## monoclinic Te₂O₅ (ditellurium pentoxide) [No. 4], (001) surface
r2SCAN results
surface energy per unit area: 0.54 J m⁻²

## (111)-oriented tetragonal Ba₂PdGaO₂ surface [No. 129]
r2SCAN results
surface energy per unit area: 0.63 J m⁻²

## (331)-oriented cubic YCu₄Au surface [No. 216]
r2SCAN results
surface energy per unit area: 1.64 J m⁻²

## (013)-oriented orthorhombic YSc₄O₆ surface [No. 63]
r2SCAN results
surface energy per unit area: 1.13 J m⁻²

## (100)-oriented monoclinic Zr₄Ni₂In₅ surface [No. 10], treated as non-magnetic
r2SCAN results
surface energy per unit area: 1.17 J m⁻²

## PtCu2Be9 [P-4m2], (001) surface
r2SCAN results
surface energy per unit area: 2.39 J m⁻²

## (103)-oriented tetragonal Mg₉Sb₂Te₆ surface [No. 111]
r2SCAN+rVV10 results
surface energy per unit area: 0.53 J m⁻²

## (010)-oriented triclinic TlMg₃Zn₈Te₁₂ surface [No. 1]
r2SCAN results
surface energy per unit area: 0.32 J m⁻²